DFT results

Si(OEt)4 adsorbed on Si(100)-(2×1), with one Cl on each dimer atom, not dissociated, surface concentration 0.85E14 cm-2 / r2SCAN+rVV10 / surface preparation energy (distortion to the adsorption geometry) 0.00 eV / energy cost of distorting the adsorbate from its free geometry to its adsorbed geometry 0.04 eV / interaction energy (E$_{int}$) of the distorted fragments, adsorbate and surface -0.59 eV / ΔE$_{c}$,nl on adsorption (nonlocal dispersion term) -0.44 eV
ClF$_{3}$ adsorbed on α-cristobalite SiO$_{2}$(101) with 4.9 Si-CH$_{3}$ per nm², not dissociated, surface concentration 0.61E14 cm-2 / r2SCAN+rVV10 (remark: at best metastable, as a reacted form is lower in r2SCAN+rVV10) / surface preparation energy (distortion to the adsorption geometry) 0.07 eV / energy cost of distorting the adsorbate from its free geometry to its adsorbed geometry 0.02 eV / interaction energy (E$_{int}$) of the distorted fragments, adsorbate and surface -0.56 eV / ΔE$_{c}$,nl on adsorption (nonlocal dispersion term) -0.24 eV / change in zero-point vibrational energy on adsorption 0.02 eV / highest harmonic wavenumber of the adsorbate 699 cm^-1
HfCl$_{4}$/α-Al$_{2}$O$_{3}$(1$\bar{1}$02) (clean surface), not dissociated, surface concentration 0.82E14 cm-2 / r2SCAN+rVV10 / surface preparation energy (distortion to the adsorption geometry) 1.81 eV / energy cost of distorting the adsorbate from its free geometry to its adsorbed geometry 2.38 eV / interaction energy (E$_{int}$) of the distorted fragments, adsorbate and surface -7.82 eV / ΔE$_{c}$,nl on adsorption (nonlocal dispersion term) -0.62 eV / change in zero-point vibrational energy on adsorption 0.05 eV / highest harmonic wavenumber of the adsorbate 395 cm^-1